With LAK on r2SCAN geometries, we obtain for an O atom (bonded to 3 Ga at 1.83 to 2.01 Å) (the 3rd highest in coupling of 5 such) in glassy Ga$_{2}$O$_{3}$ (melt-quench model no. 6, without defects) (remark: such values missed their lab check; a learned potential made the glass) a C_Q(¹⁷O) of 5.45 MHz.

Calculations on the screw-oriented perfect dislocation in InP (F$\bar{4}$3m) (Burgers vector 1/2⟨110⟩, line along ⟨110⟩, core structure: glide set, reconstructed with a double period, dipole array with cores 20 Å apart) with r2SCAN (remark: the same calculation in HSE06 missed its lab check) yield a topmost filled level measured from the top of the bulk valence band, at a bulk gap of 1.03 eV of 0.13 eV and a lowest unoccupied state above the bulk valence band maximum, for a bulk band gap of 1.03 eV of 0.93 eV.